DFT results

r²SCAN gives La3InCrS7 (P1) an E_form of -1.89 eV/atom.
r²SCAN gives tetragonal Al₂La₅As (I4/mcm, tetragonal) an E_form of -0.63 eV/atom.
r²SCAN gives orthorhombic ZnSc₃ (Immm, orthorhombic) an E_form of -0.17 eV/atom.
r²SCAN gives tetragonal ZnPt₂MgBa (I-4m2, tetragonal) an E_form of -0.78 eV/atom.
r²SCAN predicts that RhPd2Cu9 (P4/mmm) has an E_form of -0.05 eV/atom.
r²SCAN gives orthorhombic In₂Ba₃Ge₃ (Cmcm, orthorhombic) an E_form of -0.61 eV/atom.
r²SCAN predicts that tetragonal Au₃SrGe (I4mm, tetragonal) has an E_form of -0.54 eV/atom.
r²SCAN predicts that triclinic MoMn₂Se₄ (P1, triclinic) has an E_form of -0.62 eV/atom.
r²SCAN gives orthorhombic CuBiLa₂S₅ (Pnma, orthorhombic) an E_form of -1.59 eV/atom.
r2SCAN+rVV10 gives cubic Cs₆O₅AsBr (F-43m, cubic) an E_form of -1.74 eV/atom.
r²SCAN gives tetragonal AuRh₄Sc₅ (P4/mmm, tetragonal) an E_form of -1.02 eV/atom.
r²SCAN gives orthorhombic GaZn₂Rh₃ (Cmmm, orthorhombic) an E_form of -0.60 eV/atom.